Simulation summary

Crystal; Space group; Functional; Result
TiNbSe4; P2/m; r2SCAN+D4; "exfoliation energy per unit area 18.5 meV/Å²; E_exf (no vdW term) 6.2 meV/Å²"
scandium gallium sulfide (ScGaS3); P31c; r2SCAN+rVV10; exfoliation energy per unit area 20.3 meV/Å²